r²SCAN predicts that the rhombohedral MgGa2As2(10-14) surface [R-3m, no. 166] has a surface energy per unit area of 0.5 J m-2.
PBEsol predicts that the cubic Nb3Sb(111) surface [Pm-3n, no. 223] has a surface energy per unit area of 2.3 J m-2.
r²SCAN predicts that the orthorhombic Y2NiInSn5(113) surface [Amm2, no. 38] (spin-paired calculation) has a surface energy per unit area of 0.8 J m-2.
r²SCAN gives the monoclinic LiNb7O12(010) surface [P21/c, no. 14] a surface energy per unit area of 0.9 J m-2.